When In5AlP5As (P3m1) (+2.4% uniaxial strain along [1-100]) is calculated with DFT (PBEsol), the mean transverse strain is -0.649 %.
We ran PBE+D3(BJ) on tetragonal ordered Zn0.25Cd0.75Se (I-42m) (-0.8% uniaxial strain along [110]) and found that its mean transverse strain is 0.385 %.
When trigonal CoPd (P3m1) (+1.5% uniaxial strain along [1-100]) is calculated with DFT (PBEsol), the mean transverse strain is -0.436 %.
When rhombohedral MnOsPtGa (R3m) (+4.5% uniaxial strain along [0001]) is calculated with DFT (PBE), the mean transverse strain is -1.142 %.
We ran rev-vdW-DF2 on hexagonal MoVS4 (P-6m2) (+2% uniaxial strain along [1-100]) and found that its mean transverse strain is -0.385 %.
We ran rev-vdW-DF2 on BP (P63/mmc) (-1% uniaxial strain along [1-100]) and found that its mean transverse strain is 0.112 %.
When rhombohedral Mo3Cr3Si2 (R32) (+1.5% uniaxial strain along [0001]) is calculated with DFT (PBEsol), the mean transverse strain is -0.414 %.
We ran DFT (r2SCAN) on rhombohedral TaNbVC2 (R3m) (+0.75% uniaxial strain along [0001]) and found that its mean transverse strain is -0.199 %.
When trigonal Ta2CrV2N5 (P3m1) (+1% uniaxial strain along [0001]) is calculated with DFT (PBEsol), the mean transverse strain is -0.183 %.
We ran DFT (PBEsol) on tetragonal Pb2RuTaO6 (P4/mmm) (-1% uniaxial strain along [001]) and found that its mean transverse strain is 0.210 %.
We ran DFT (PBEsol) on tetragonal Fe3Pt2Ni3 (P4mm) (-3% uniaxial strain along [110]) and found that its mean transverse strain is 0.836 %.
We ran DFT (PBE) on rhombohedral Sc4In2AlN7 (R3m) (-1.5% uniaxial strain along [0001]) and found that its mean transverse strain is 0.288 %.
When tetragonal W6PdZn (P4/mmm) (-0.8% uniaxial strain along [110]) is calculated with DFT (PBE), the mean transverse strain is 0.315 %.
We ran DFT (PBEsol) on VW7N8 (P3m1) (-0.75% uniaxial strain along [0001]) and found that its mean transverse strain is 0.231 %.
We ran DFT (PBE) on wurtzite AlN (P6_3mc) (+2.4% uniaxial strain along [11-20]) and found that its mean transverse strain is -0.603 %.
When CuPt-ordered Ga0.5Al0.5As (-2.25% uniaxial strain along [0001]) is calculated with DFT (LDA), the mean transverse strain is 0.500 %.